Calculated properties

At the PBEsol on HSE06 bands + spin-orbit coupling level, orthorhombic Al3NPAs (Imm2, orthorhombic) shows an electron mobility at 300 K (mean over directions) of 948.1 cm²/(V s), an electron mobility at 300 K (in the strained plane, on average) of 801.8 cm²/(V s), a hole mobility at 300 K (mean over directions) of 60.81 cm²/(V s), a hole mobility at 300 K (in the strained plane, on average) of 80.05 cm²/(V s) and a hole mobility at 300 K (normal to the strained plane) of 22.34 cm²/(V s).
At the PBEsol on HSE06 bands + spin-orbit coupling level, chalcopyrite MgGeP2 shows an electron mobility at 300 K (mean over directions) of 421.0 cm²/(V s), an electron mobility at 300 K (in the basal plane) of 468.2 cm²/(V s), a hole mobility at 300 K (mean over directions) of 299.9 cm²/(V s), a hole mobility at 300 K (in the basal plane) of 240.8 cm²/(V s) and a hole mobility at 300 K (along c) of 418.1 cm²/(V s).